DFT results

Within DFT (r2SCAN), MgHg<sub>3</sub>STe<sub>3</sub> (R3m) is found to have an average volume per atom of 32.7 A^3/atom.